PBEsol+DMFT gives Fe2TlSe2(100) surface in #139 (5.4 Å slab) a max. long-lived d moment (PM state) of 2.623 μB and a largest instantaneous d-shell moment m_inst of 2.807 μB.
PBEsol+DMFT predicts that the (010) surface of MnFeGe in Pmmn (7.5 Å film) has a max. long-lived d moment (PM state) of 3.800 μB and a largest instantaneous d-shell moment m_inst of 3.899 μB.
DFT-HSE06 predicts that IrRhNi2Al4(110) surface in #123 (8.3 Å slab) (remark: doubtful) has an average DOS within approximately ±0.2 eV of the Fermi level of 0.286 states/eV per atom.
DFT-r2SCAN predicts that ordered KScTe0.5Se0.5S in #8 has a ρ of 3.498 g/cm³, a nearest-neighbor distance averaged over all atoms of 2.822 angstrom, an a-axis length of 15.30 angstrom, a cell parameter along the b axis of 3.990 angstrom, a c of 6.891 angstrom and an angle β between the conventional lattice vectors a and c of 97.92 deg.
DFT-HSE06 gives RuTlF6(11-20) surface in #166 (11.6 Å slab) an electron affinity (EA) of 6.4 eV.
DFT-PBEsol gives Fe5Co3(100) surface in #139 (5.9 Å slab) a net spin moment of 2.3 μ_B/atom.
r²SCAN+SOC gives Zr4AuAs(101) surface in #124 (4.2 Å slab) (remark: doubtful: it includes the strain energy of another functional's geometry) a surface energy γ of 1.6 J/m^2.
MACE-MPA-0 (machine-learned potential) gives Pt(Pd) in Y2RhPd in #123 (substitution level 1/8) a substitutional energy of -0.7 eV.
DFT-r2SCAN predicts that Sb(Sn)⁰ in Sn3Sb4 in #215 (Sb-rich limit, 28-atom supercell) (remark: doubtful: it includes the strain energy of another functional's geometry) has a ΔEf of 0.6 eV.
DFT-r2SCAN gives Cs2BiF6(10-10) surface in #164 (16.8 Å slab) a vacuum work function of 5.1 eV.
PET-MAD-S 1.6 (machine-learned potential) gives Sc2Ni2In(100) surface in #127 (3.5 Å slab) a surface energy γ of 1.6 J/m^2.
DFT-PBEsol gives CrCu7 in Fm-3m an average DOS within approximately ±0.4 eV of the Fermi level of 0.394 states/eV per atom, a spin polarization ratio near the Fermi energy of 0.46 % and a maximum site-projected spin moment of 3.234 μB.
DFT-r2SCAN predicts that Zr5Si3N in #162 has an average DOS within approximately ±0.4 eV of the Fermi level of 0.411 states/eV per atom.
DFT-PBEsol gives Fe2CoSnN in P4/mmm an average DOS within approximately ±0.4 eV of the Fermi level of 0.910 states/eV per atom, a spin polarization ratio near the Fermi energy of -16.97 % and a maximum site-projected spin moment of 1.410 μB.
DFT-PBEsol predicts that a slab model of the (100) surface of MnNi4Ge (slab thickness of about 11 Å, indexed in the ordered cell, Ni atoms nearest the surface replaced with Fe) has an average DOS within approximately ±0.2 eV of the Fermi level of 1.105 states/eV per atom, a spin polarization ratio near the Fermi energy of -6.11 % and a maximum site-projected spin moment of 2.839 μB.
AK13 predicts that Ir(Mg) in akimotoite (magnesium metasilicate) in #148 (substitution level 1/14) (remark: doubtful: differences from other cells or methods may come from unequal k-meshes, smearings or other settings) has a maximum site-projected spin moment of 0.826 μB.
DFT-r2SCAN predicts that Zr2NbRh(110) surface in #123 (11.6 Å slab) has an average DOS within approximately ±0.2 eV of the Fermi level of 1.117 states/eV per atom.
DFT-PBEsol gives Mg3Pd3Ga2(001) surface in #63 (19.6 Å slab) a vacuum work function of 4.4 eV.
DFT-HSE06 gives ordered In0.5Ga0.5Se in #123 a calculated E_gap of 0.0 eV.
r²SCAN+D3(BJ)-ATM gives V(Fr)⁰ (next to 6 Br) in ordered FrCl0.25Br0.75 in #221 (supercell size: 32 atoms, reference: pure elements) (remark: doubtful: it includes the strain energy of another functional's geometry) a ΔEf of 5.3 eV.
DFT (LDA) gives V(P)⁰ in CaMgP in #139 (supercell size: 30 atoms, reference: pure elements) (remark: doubtful: it includes the strain energy of another functional's geometry) a ΔEf of 3.2 eV.
SevenNet-0 (machine-learned potential) predicts that ScPtIn2 in I4/mmm (remark: doubtful: it relaxed to a cell whose proportions differ from the given one's by over 8%) has a polycrystalline shear modulus in the Voigt-Reuss-Hill approximation of 17.46 GPa, a modulus of elasticity (Hill average) of 48.44 GPa, a C11 of 95.96 GPa, a C12 of 49.36 GPa, a C13 of 61.84 GPa and a C33 of 113.6 GPa.
DFT-HSE06 predicts that a neutral S-on-Se antisite (next to 3 Cd and 1 Zn) in Cd3Zn5S5Se3 in P1 (32-atom cell) has an average outward relaxation of the first-neighbor shell around the defect of -0.077 angstrom and a max. displacement of host atoms of 0.102 angstrom.
MACE-MPA-0 (machine-learned potential) predicts that Hf4AuGaN2 in #187 has a polycrystalline shear modulus in the Voigt-Reuss-Hill approximation of 64.91 GPa, a modulus of elasticity (Hill average) of 169.7 GPa, a C11 of 222.6 GPa, a C12 of 85.45 GPa, a C13 of 116.6 GPa and a C33 of 244.0 GPa.